We ran DFT (r2SCAN) on the (3 0 1) surface of InLu2Si2 [P4/mbm] and found that its surface energy is 1.09 J/m².

When Y4Sb3O [C2/m] is calculated with DFT (r2SCAN), the bulk modulus is 47 GPa.

When O3PrTi [Pnma] is calculated with DFT (r2SCAN), the shear modulus is 68 GPa and the Young's modulus is 182 GPa.

When Be7C2N2 [Fd-3m] is calculated with DFT (r2SCAN), the density is 2.59 g/cm³, the energy above competing phases is 82 meV/atom and the cohesive energy is 5.30 eV/atom.